Computed values

A 2D sheet of CuSe$_2$Cl [P2$_1$/c, monoclinic] (2-layer-thick film) was studied in HSE06+D3(BJ), where its ionization energy equals 6.4 eV.
Ca$_4$AuSnN$_2$(1 1 0) [Amm2, orthorhombic] (5.7 Å thick) was studied in LDA, where its ionization energy equals 2.2 eV.